Calculated properties

DD-PBE0 on HSE06 geometries run on α-quartz GeO2 (P3121), Al on Ge's site next to N on O's site, charge +1, spin 1/2, about C1 symmetry, nucleus: Ge with 4 O at 1.72 to 1.88 Å, 2.92 Å from the atom with the most spin finished: e²qQ/h of ⁷³Ge = -59.8 MHz, Voronoi atomic spin population ρ = 0.001 electrons
PBEsol on HSE06 geometries run on wurtzite AlN (P63mc), Ge on Al's site next to a vacancy of Al, charge 0, spin 1, about C1 symmetry, nucleus: Ge with 4 N at 1.79 to 1.90 Å, part of the defect, 3.75 Å from the atom with the most spin finished: e²qQ/h of ⁷³Ge = 32.4 MHz, Voronoi atomic spin population ρ = 0.001 electrons